Calculated properties

formula  space group  system  method  result
orthorhombic NiY2Sb  Amm2  -  DFT-r2SCAN  absorption of a small sphere in water (400 to 700 nm) 20 μm²/μm³; absorption of a small sphere in water (700 to 1350 nm) 6.1 μm²/μm³
tetragonal GaAg2Ca5  I4/mcm  -  DFT-r2SCAN  absorption of a small sphere in water (400 to 700 nm) 44 μm²/μm³; absorption of a small sphere in water (700 to 1350 nm) 5.2 μm²/μm³
hexagonal AlTa4C2S  P-6m2  -  DFT-r2SCAN  absorption of a small sphere in water (400 to 700 nm) 16 μm²/μm³; absorption of a small sphere in water (700 to 1350 nm) 4.8 μm²/μm³
triclinic C28H26Mn2N4O10  P-1  -  r2SCAN+rVV10  bulk over shear modulus 3.00; longitudinal sound speed 4.24 km/s; transverse sound speed 2.03 km/s; mean sound speed 2.29 km/s; Debye temperature 323 K; minimum lattice thermal conductivity 1.0 W/(m K)
tetragonal In5Hf4Sc  P4/mmm  -  DFT-r2SCAN  plasma frequency 4.77 eV; rms Fermi velocity 5.83 ×10⁵ m/s; resistivity times mean free path 13.3 ×10⁻¹⁶ Ω m²; lowest plasma frequency 3.42 eV; highest plasma frequency 5.31 eV; resistivity times mean free path along best axis 10.9 ×10⁻¹⁶ Ω m²
GdC6N9  Cmcm  -  DFT-r2SCAN  elastic constant (C11) 157 GPa; elastic constant (C12) 29.6 GPa; elastic constant (C13) 39.2 GPa; elastic constant (C22) 34.6 GPa; elastic constant (C23) 10.0 GPa; elastic constant (C33) 31.6 GPa
monoclinic Cs6H5I  C2/m  -  r2SCAN+rVV10  mean Bader basin volume (Cs) 43.2 Å³; mean Bader basin volume (H) 22.4 Å³; mean Bader basin volume (I) 58.7 Å³
tetragonal Pt4TiHf2Sb4  I-42m  -  DFT-r2SCAN  quadrupole coupling size (Ti) 7.60 MHz; highest NQR line (Ti) 1.63 MHz
SrBiMn2O6  Cm  -  r2SCAN+U  energy of formation -2.1 eV per atom
monoclinic VCa2N3  C2/c  -  DFT-r2SCAN  gap slope with pressure 11.9 meV/GPa; calculated gap slope with log volume -1.21 eV; calculated least direct gap slope with log volume -1.27 eV; hydrostatic bulk modulus 102 GPa
orthorhombic RbCs3Br4  Cmmm  -  r2SCAN+rVV10  mean Bader charge (Cs) 0.83 e; mean Bader charge (Rb) 0.85 e; mean Bader charge (Br) -0.84 e
trigonal TiAmSbO6  P312  121Sb Mössbauer spectrum  DFT-r2SCAN  isomer shift against InSb (Sb) 8.09 mm/s; quadrupole coupling (Sb) -0.98 mm/s; field gradient Vzz (Sb) 2.24 ×10²¹ V/m²; field gradient's asymmetry (Sb) 0.06
Rb6Br2Cl3F  C2/m  -  r2SCAN+rVV10  hole mass (along b) 2.0 m_e; hole mass (at 19° from c) 7.7 m_e; hole mass (at 19° from the normal to the bc plane) 13 m_e
KAgZrSe3  Cmcm  -  r2SCAN+rVV10  field gradient Vzz (Zr) 4.82 ×10²¹ V/m²; field gradient's asymmetry (Zr) 0.34; quadrupole coupling size (Zr) 20.5 MHz; highest NQR line (Zr) 6.02 MHz
VFeCoIr  Pmmm  -  DFT-r2SCAN  absorption of a small sphere in water (400 to 700 nm) 7.3 μm²/μm³; absorption of a small sphere in water (700 to 1350 nm) 3.0 μm²/μm³
monoclinic RuBi2O5  P21/c  -  DFT-r2SCAN  electron mass (at 5° from the normal to the bc plane) 3.1 m_e; electron mass (at 5° from c) 7.1 m_e; electron mass (along b) 28 m_e